a-In-Zn-O (cation ratio In:Zn = 1:5), O atom (bonded to 2 In and 2 Zn; 2.76 Å from the defect) at interstitial H (charge -1; as a hydroxyl; nearest metals Zn at 2.4 Å, Zn at 2.4 Å, Zn at 2.6 Å, Zn at 2.8 Å and In at 2.9 Å) by LAK on r2SCAN geometries (remark: such values missed their lab check; a learned potential made the glass; it may ionize in a larger cell; metals trap two of the electrons, and in HSE06 such forms are almost never as stable as charge +1) => ¹⁷O quadrupolar coupling constant C_Q -1.32 MHz
a-In-Ga-O (cation ratio In:Ga = 2:1), O atom (bonded to 3 In and 1 Ga; 2.78 Å from the defect) at an O vacancy holding one H (charge +1; as H on metal; the missing O was bonded to 2 In and 1 Ga; nearest metals Ga at 1.9 Å, In at 2.1 Å, In at 2.4 Å, Ga at 3.0 Å and In at 3.1 Å) by DFT-r2SCAN (remark: such values missed their lab check; a learned potential made the glass) => ¹⁷O quadrupolar coupling constant C_Q 2.45 MHz, η (EFG) 0.59